Computed values

| Crystal | Case | Functional | Remark | Result |
|---|---|---|---|---|
| amorphous-phase MgSiO₃ | reaction Si-O + HF → Si-F + H-O of one molecule with one Si-O bond, at one 1.59 Å bond picked for a low transition state, with the attacked Si bonded to 4 O, and the leaving O to 1 Si and 2 Mg at angles of 90° and 135° to the bond | r2SCAN+rVV10 | this method missed its lab check on reaction energies; a learned potential made the glass; other bonds change too; the search is unsure in glasses with a metal; the attacked bond doesn't fully break; counted from a lower form of the glass | reaction energy (from the free gas and the empty glass, negative if favourable) -0.45 eV |
| exchange reaction Pt(CH₂CHCH₂)₂(g) + Zn(C₂H₅)₂(g) → Pt(CH₂CHCH₂)(C₂H₅)(g) + Zn(CH₂CHCH₂)(C₂H₅)(g) | - | CCSD(T)//ωB97X-D3(BJ) | not checked against measurements | reaction enthalpy at 298 K 95.1 kJ/mol |
| the gas-phase ion-pair formation e⁻ + NbO2Br → NbOBr⁺ + O⁻ + e⁻ | - | r2SCAN-D4//ωB97X-D3(BJ) | not checked against measurements | thermochemical threshold energy at 0 K 13.13 eV |
| pristine Rh(111) | surface Rh atom (bonded to 9 Rh, and to Cl of the adsorbate; 0.1 Å above the adsorbate-free surface's top heavy atom) beside intact adsorbed HfCl4, coverage 1.01 per nm² | r2SCAN ΔSCF on r2SCAN+rVV10 geometries | its lab check passed, but had no case like this | core-level Rh 3d5/2 binding energy (from the Fermi level, calibrated to one measured line) 307.01 eV; core-level Rh 3d5/2 binding-energy shift (relative to the substrate's own line) -0.21 eV; initial-state part of the Rh 3d5/2 shift (relative to the substrate's own line) -0.31 eV; final-state (screening) part of the Rh 3d5/2 shift (relative to the substrate's own line) 0.10 eV |
| low-cristobalite SiO₂(101) with 4.9 single silanol groups per square nanometre | reaction O-Hf(NEtMe)3* → O-HfH(NEtMe)2* + MeN=CHMe (β-hydride elimination; following O-H* + Hf(NEtMe)4 → O-Hf(NEtMe)3* + HNEtMe; the grafted Hf is bonded to one O and one OH of the surface), 1.63 nm² cell | rev-vdW-DF2//r2SCAN+rVV10 | not checked against measurements | reaction energy (to the separated products) 2.09 eV; reaction energy (to the separated products, at the best site found) 1.94 eV; reaction energy (to the adsorbed products, before desorption) 1.15 eV; desorption energy of the gaseous product 0.94 eV |
| the product complex of the gas-phase ligand exchange NbF5 + SiH(CH3)3 → NbHF4 + SiF(CH3)3 | singlet | PW6B95-D3(BJ)//ωB97X-D3(BJ) | not checked against measurements | enthalpy at 298 K relative to the separated reactants -33.0 kJ/mol |
| Ru(0001)-p(2×2)-O (θ = 1/4, hcp sites) | Si atom (bonded to H and 3 C) of intact adsorbed SiHMe3, coverage 0.99 per nm² | r2SCAN ΔSCF on r2SCAN+rVV10 geometries | its lab check passed, but had no case like this; at best metastable, as a reacted form is lower | core-level Si 2p3/2 binding energy (from the Fermi level, calibrated to one measured line) 100.35 eV |
| BN(C(CH₃)(NCH₃))(CH₃)* → Me-amd* + B* on Ni(111) | Me-amd: N,N'-dimethylacetamidinate | optB88-vdW//rev-vdW-DF2 | the same calculation in rev-vdW-DF2 missed its lab check | activation barrier from the adsorbed reactant 1.76 eV |